DFT results

Al in Fm-3m, kink in the step along [011] on the (100) surface, unreconstructed, from the vicinal (29 -5 3) surface with kinks 11.4 Å apart and terraces 10.3 Å wide by LDA on rescaled PBEsol geometries (remark: the same calculation in r2SCAN+rVV10 missed its lab check; not converged with the slab's thickness or the k-mesh) => kink formation energy 140 meV, mean distance between thermal kinks (estimated at 25 °C for independent kinks) 33 nm, mean distance between thermal kinks (estimated at 200 °C for independent kinks) 4.6 nm, mean distance between thermal kinks (estimated at 400 °C for independent kinks) 1.9 nm